Calculated properties

CHGNet 0.3.0+D3(BJ) (machine-learned potential) predicts that FeY₂KO₆ (R-3) (remark: without LO-TO splitting) has a highest zone-center phonon frequency of 659 cm⁻¹.